Computed values

formula; symmetry; system; theory; electron effective mass m* [m_e]
SeO2Cl2; Fdd2; at 2 GPa; HSE06+D3; 0.67